DFT results

crystal; system; theory; remark; result
glassy InGaZnO₄; "Ga atom (neighbours O at 1.84, 1.86, 1.88 and 1.88 Å; nearest metal In at 2.93 Å; 2.84 Å from the defect) at interstitial H (charge +1; as a hydroxyl; nearest metals Ga at 2.5 Å, Zn at 2.5 Å, Zn at 2.7 Å, Ga at 2.7 Å and Ga at 2.8 Å)"; DFT-r2SCAN; "not checked against measurements; a learned potential made the glass; includes a lasting rearrangement of the glass; without the cell's charged background, about 0.2 eV higher per unit of positive charge; with the core hole its sign may differ"; "initial-state Ga 1s binding-energy shift (relative to its element's mean in the defect-free film) 0.63 eV; initial-state Ga 1s binding-energy shift (relative to the same atom without the defect) 0.47 eV"
α-cristobalite SiO₂(101) with 4.9 Q³ silanols/nm²; "Si atom (in H5HfO3Si; bonded to 3 H and O) of the adsorbed product of the step Hf-O-H* + SiH3(NiPr2) → Hf-O-SiH3* + HNiPr2 (earlier: HfCl4 binds at O-H and loses Cl as HCl, then H2O replaces the grafted group's Cl with OH, releasing HCl (three times)), surface coverage 0.61 nm⁻²"; r2SCAN ΔSCF on r2SCAN+rVV10 geometries; "not checked against measurements; the product may have lower forms"; "core-level Si 2p3/2 binding-energy shift (relative to Si bonded to 3 H and N in gaseous SiH3(NiPr2)) 0.70 eV; initial-state part of the Si 2p3/2 shift (relative to Si bonded to 3 H and N in gaseous SiH3(NiPr2)) 0.88 eV; final-state (screening) part of the Si 2p3/2 shift (relative to Si bonded to 3 H and N in gaseous SiH3(NiPr2)) -0.18 eV"
the reaction AlH2Cl* → AlHCl* + H* on Ru(0001); -; harmonic transition-state theory on r2SCAN+rVV10//rev-vdW-DF2; the same calculation in rev-vdW-DF2 missed its lab check on barriers; "log10 of the backward rate constant in s⁻¹ (300 °C, per site at unit coverages) 12.7; log10 of the reaction probability per collision from the gas (300 °C) 0.0"
dissociation of adsorbed MoOI₃ into adsorbed MoI₃ and O on Mo(110); -; harmonic transition-state theory on r2SCAN+rVV10//rev-vdW-DF2; "the same calculation in rev-vdW-DF2 missed its lab check on barriers; further bonds break past the saddle"; "log10 of the forward rate constant in s⁻¹ (200 °C) 11.9; log10 of the forward rate constant in s⁻¹ (300 °C) 12.0; log10 of the forward rate constant in s⁻¹ (400 °C) 12.1"